First-principles data

Within LDA, NbMoNi6 [P-6m2] is found to have a density of states within about 0.2 eV of the Fermi level of 0.660 states/eV per atom. Within PBEsol, Rb2SiF6 [Fm-3m] (on the lattice of K2SiF6) is found to have a theoretical smallest direct gap of 7.854 eV.